With r²SCAN+rVV10, we obtain for Pt_6 cluster on the clean TaC(100) surface (most stable three-dimensional or standing geometry) a minimum intra-cluster Pt-Pt bond length of 2.61 Å, a distance to the nearest surface C atom of 1.98 Å, a net atomic charge summed over the cluster, Bader method of -2.21 e, a net Hirshfeld spin moment of the cluster of 0.0 Bohr magnetons and a cluster adhesion energy referenced to the unrelaxed gas-phase cluster in its supported shape (positive means bound) of 17.60 eV.

Calculations on a 3-atom Pt cluster on TiN(111) terminated by a complete NH layer at the positions of the next N layer (most stable flat-lying geometry) with r²SCAN+rVV10 (remark: an idealized termination) yield a minimum intra-cluster Pt-Pt bond length of 2.38 Å, a distance to the nearest surface H atom of 1.90 Å, a net atomic charge summed over the cluster, Bader method of -0.81 e, a net Hirshfeld spin moment of the cluster of 2.0 Bohr magnetons and a cluster adhesion energy referenced to the unrelaxed gas-phase cluster in its supported shape (positive means bound) of 3.05 eV.